hafnon (HfSiO4), aluminum-for-silicon substitution, charge -1, atom: Hf with 8 O at 2.13 to 2.29 Å, 3.0 Å from the defect | PBEsol ΔSCF on r2SCAN geometries (remark: such values missed their lab check, which had only other elements; the frozen core may make Hf's shifts 10 to 20% too large) | Hf 4f core-level shift relative to the perfect crystal: -0.49 eV
gas-phase reaction Al(iPr-amd)(CH3)2 → Al(CH3CH(CH3)NC(CH2)NCH(CH3)CH3)(CH3) + CH4, iPr-amd: N,N'-diisopropylacetamidinate | optB88-vdW//PBE0-D3(BJ) (remark: not checked against measurements) | reaction enthalpy at 298 K: 133.4 kJ/mol
methylated amorphous SiO2 as a model for SiOCH, with 2.8 Si–CH3 nm⁻² and 1.4 OH nm⁻², reaction O-H* + HfCp(NMe2)3 → O-Hf(NMe2)3* + CpH (HfCp(NMe2)3 = (cyclopentadienyl)tris(dimethylamido)hafnium), 10 Pa gas pressure, 1.45 nm² cell | transition-state theory on HSE06-D3(BJ)//r2SCAN+rVV10 (remark: r2SCAN+rVV10 missed its lab check on sticking probabilities; one patch of a glass that a learned potential made; the slab may have a lower form; with estimated vibrations) | log10 of the net turnover frequency in s⁻¹ at 150 °C, neglecting competing reactions: -4.7 | log10 of the net turnover frequency in s⁻¹ at 250 °C, neglecting competing reactions: -4.4 | log10 of the net turnover frequency in s⁻¹ at 350 °C, neglecting competing reactions: -4.2 | log10 of the net turnover frequency in s⁻¹ at 450 °C, neglecting competing reactions: -4.0
a-InGaZnO (In:Ga:Zn = 4:2:3), In atom (bonded to 6 O; 3.67 Å from the defect) at an O vacancy (charge +2; the missing O was bonded to 4 In; nearest metals In at 2.3 Å, In at 2.3 Å, In at 2.6 Å, In at 2.6 Å and In at 3.3 Å) | LAK on r2SCAN geometries (remark: such values missed their lab check, which had only other elements; a learned potential made the glass) | ¹¹⁵In NQCC (C_Q): -282 MHz
Si-rich hydrogenated amorphous silicon nitride (a-SiN:H, 13 at.% H, Si52N56H16 supercell), reaction Si-H + HF → Si-F + H2 of one molecule with one Si-H bond, at one 1.48 Å bond picked as typical, with the attacked Si bonded to 1 H, 2 N and 1 Si, and the leaving H to 1 Si | r2SCAN on r2SCAN+rVV10 geometries (remark: the same calculation in r2SCAN+rVV10 missed its lab check on reaction energies; the glass is a bond-switching model) | E_products − E_reactants (free molecule and empty glass as reactants, byproduct removed to the gas phase): -1.30 eV
hydroxylated rutile SnO2(110), with 4.7 terminal OH and 4.7 bridging OH per nm², reaction OH* + BuSH → SBu* + H2O (BuSH = butanethiol), 1.29 nm² supercell | r2SCAN+rVV10 (remark: this method missed its lab check on barriers; sensitive to the slab's thickness) | activation energy E_a referenced to the adsorbed state: 1.21 eV | energy of the transition state with respect to the separated reactants: 0.54 eV
the gas-phase reaction ZnEt → Zn + Et | a collision-limit estimate on CCSD(T)//PBE0-D3(BJ) (remark: not checked against measurements) | log10 of the upper limit to the high-pressure-limit rate constant (s⁻¹) at 200 °C: 10.4 | log10 of the upper limit to the high-pressure-limit rate constant (s⁻¹) at 300 °C: 11.4 | log10 of the upper limit to the high-pressure-limit rate constant (s⁻¹) at 400 °C: 12.0
rhombohedral GaInZnO4 [R3m], cobalt-for-gallium substitution, chemically ordered model, uncharged defects at 1E20/cm³, 2 unpaired e⁻ per defect | r2SCAN + T-matrix and Boltzmann transport (remark: this method missed its lab check; leaves out scattering by the defect's spin or reorientation; the real, disordered material conducts heat much less well) | mean defect-induced phonon scattering rate at 0.5 THz: 0.0019 ns⁻¹ | mean defect-induced phonon scattering rate at 1 THz: 0.024 ns⁻¹ | mean defect-induced phonon scattering rate at 1.5 THz: 0.12 ns⁻¹ | mean defect-induced phonon scattering rate at 2 THz: 0.37 ns⁻¹ | mean defect-induced phonon scattering rate at 3 THz: 15 ns⁻¹ | mean defect-induced phonon scattering rate at 4 THz: 6.7 ns⁻¹